Calculations on a neutral Zn-site vacancy ($\mathrm{V_{Zn}}$) (next to 4 S) in Zn$_{3}$MgS$_{3}$Se (space group R3m, #160) (32-atom cell) with DFT-PBEsol (remark: doubtful) yield a total magnetization of the cell of 0.151 Bohr magnetons and a maximum atom-resolved spin moment of 0.035 Bohr magnetons.
With DFT-PBE, we obtain for the (001) surface of karrooite (MgTi2O5) (space group Cmcm) (10.0 Å film) an electron affinity of 3.94 eV.